Computed values

1. CuZr2 (C2/m, No. 12), (11-2) face: r2SCAN meta-GGA WF 4.00 eV
2. NaInS2 (I-42d): evGW0 calculated electronic band gap 3.86 eV; vs experimental value: NaInS2 (R-3m): band gap 2.3 eV
3. Ru16Bi7AsO48 (Cm, No. 8): r2SCAN meta-GGA formation energy per atom -1.15 eV per atom
4. Gd2PbO2 (I4/mmm, No. 139): r2SCAN meta-GGA bulk elastic modulus 63 GPa
5. AlSiP3 (Pnma), (001) surface: r2SCAN+rVV10 electron affinity Eea calculated with a semilocal XC functional 4.70 eV, ionisation potential from a semi-local functional 5.17 eV
6. Ir2SrSi2 (I4/mmm, No. 139): r2SCAN meta-GGA formation energy per atom -0.96 eV per atom
7. W2N3 (Cm, No. 8), neutral nitrogen-site vacancy (VN), nitrogen chemical potential at its upper limit: r2SCAN meta-GGA formation enthalpy 2.67 eV
8. SrSc2Te4 (Pnma), (100) surface: r2SCAN+rVV10 ionisation energy 4.56 eV
9. ScLiO2 (I41/amd, No. 141): HSE06 hybrid DFT total magnetic moment per atom 0.00 μB per atom
10. SnCdLi2Te4 (I-4, No. 82): HSE06+D3 total magnetic moment per atom 0.00 μB per atom
11. Mg3TeO6 (R3, No. 146): G₀W₀@r2SCAN, before the exciton calculated fundamental gap from G0W0 without electron–hole interaction 6.32 eV
12. Mo31SbO48 (R3): r2SCAN+U bulk elastic modulus 194 GPa
13. VGe2 (P6222, No. 180), (11-21) face: r2SCAN meta-GGA WF 4.34 eV
14. Nb3CrS6 (P6322, No. 182), (0001) face: r2SCAN meta-GGA hydrogen adsorption energy calculated with the r²SCAN functional 0.16 eV, r2SCAN-calculated adsorption energy E_ads for NH2 -0.42 eV, r²SCAN adsorption energy difference ΔE_H − ΔE_NH2 0.57 eV
15. GeSe2 (Fdd2, No. 43), vanadium incorporated on the germanium sublattice: r2SCAN+rVV10, against HSE06's band edges donor level below the CBM 2.01 eV, acceptor CTL w.r.t. VBM 1.42 eV, trap depth of the deepest defect level, relative to the nearest band edge 1.07 eV
16. Cd8Mg15BaTe8Se16 (P1, No. 1): HSEsol formation energy per atom -1.10 eV per atom
17. ordered CuGa0.5Al0.5Te2 (C2, No. 5): r2SCAN+rVV10 total magnetic moment per atom 0.00 μB per atom
18. Rb2PtC2 (P-3m1), (21-30) surface: r2SCAN meta-GGA surface formation energy 0.36 J m-2
19. HfTaN (P4/nmm): r2SCAN meta-GGA shear modulus μ 124 GPa, Young's modulus 317 GPa
20. In2Ca3O6 (Pmc21, No. 26): r2SCAN+U, scaled to measurement Mn²⁺ emission energy (r2SCAN+U) 1.86 eV
21. Sn8Tl7NaP8S32 (P1, No. 1): HSEsol calculated electronic band gap 2.20 eV
22. NiSO4 (Cmcm, No. 63), neutral nickel-site vacancy (VNi): r2SCAN meta-GGA change in net magnetic moment per vacancy 2.68 μB
23. stannite CdCu2SiTe4: r2SCANh calculated electronic band gap 1.32 eV
24. Zr4SiC3 (P63/mmc, No. 194), (20-23) face: r2SCAN meta-GGA surface formation energy 2.30 J m-2
25. NaSrP (P-62m): r2SCAN meta-GGA bulk elastic modulus 41 GPa
26. SnLiN (P63mc, No. 186): r2SCAN+rVV10 formation energy per atom -0.30 eV per atom
27. InAsTe3 (P21/m, No. 11): r2SCANh formation energy per atom -0.20 eV per atom
28. Mn4BaRbAs4 (P4/mmm, No. 123), compare: elements: DFT-LDA calculated Eg (LDA) 0.00 eV
29. MoHfSi (Pnma, No. 62), (101) face: r2SCAN meta-GGA WF 3.85 eV
30. CdAlSbS (R3m): HSE06 hybrid DFT calculated electronic band gap 1.03 eV
31. AlCu2BS4 (I-4, No. 82): r2SCAN+rVV10 volume 16.0 Å3/atom
32. WCaBa2O6 (I4/m, No. 87), (110) face: r2SCAN meta-GGA surface formation energy 1.05 J m-2